Simulation summary

Zn6S5Se (Cm), Br substituting for S (site 3 of 5), 1 in 15 by r²SCAN -> cell length a 6.721 Å, b lattice parameter 3.881 Å, c 19.17 Å, average nearest-neighbor distance at the 4-coordinate dopant site 2.662 Å, change in average atomic volume 3.027 %
GaNi2Mg3 (No. 227), V_{Ga}^×, 24 atoms per supercell by r²SCAN -> average displacement of first-nearest-neighbor atoms away from the defect site -0.005 Å, maximum atomic displacement in the host lattice 0.069 Å
ZnCaSrAs2(010) slab (No. 36), slab thickness = 8.2 Å by HSE -> average nearest-neighbor distance 2.724 Å, extent of the slab's atomic coordinates along the surface normal 6.293 Å, min. internuclear distance 2.485 Å
Nb13Au3 (Amm2), neutral Au-on-Nb antisite (site 2 of 7), 32-atom cell by MS1 -> electronic density of states near the Fermi level (within about 0.4 eV) 0.831 states/eV per atom
Al2BaSe2Te2 (No. 66), Br_{Se}, 1-in-8 replacement by SG4 -> calculated largest gap near EF 1.725 eV, calculated HOMO-LUMO gap 0.000 eV
AgIr3Sc4 (No. 166) by GGA-PBEsol -> electronic density of states near the Fermi level (within about 0.4 eV) 0.470 states/eV per atom
CuAg4(001) slab (No. 15), slab thickness = 6.9 Å by LDA -> electronic density of states near the Fermi level (within about 0.2 eV) 0.326 states/eV per atom
SnMn2ZnO6 (No. 146), Mn_{Sn}^×, 40 atoms per supercell by r²SCAN -> net magnetic moment of the simulation cell (spin only) 35 μ_B, maximum local spin moment 4.149 μ_B
MoWGe4(110) slab (No. 123), slab thickness = 7.0 Å by HSEsol -> electronic density of states near the Fermi level (within about 0.2 eV) 0.563 states/eV per atom
GaAl3Sb4 (P3m1), neutral Al-on-Sb antisite (site 4 of 4), 32-atom cell, from the pure elements by r²SCAN (remark: doubtful) -> ΔEf 2.50 eV
CoIrMn6 (No. 187), Zn_{Co}, 1-in-6 replacement by HISS -> electronic density of states near the Fermi level (within about 0.4 eV) 0.540 states/eV per atom
HfTiInN (P-3m1), neutral N vacancy (next to 6 Ti), 32-atom cell by r²SCAN -> electronic density of states near the Fermi level (within about 0.4 eV) 0.503 states/eV per atom
PtNa2Se2(100) slab (No. 36), slab thickness = 7.4 Å by HSE -> ionization potential (IP) 4.71 eV
HgGeF6 (No. 148), Zn_{Hg}, 1-in-4 replacement by optB88-vdW (remark: doubtful: it includes the strain energy of another functional's geometry) -> substitutional energy -2.66 eV
Cs2RhF4Cl2 (I4/mmm) by r²SCAN+D3(BJ)-ATM -> net magnetization 0.11 μB per atom
Nb2Ta3Se4 (No. 8) by r²SCAN -> density 10.33 g cm⁻³, average nearest-neighbor distance 2.638 Å, cell length a 13.98 Å, b lattice parameter 3.418 Å, c 9.865 Å, conventional unit-cell parameter β 134.6 deg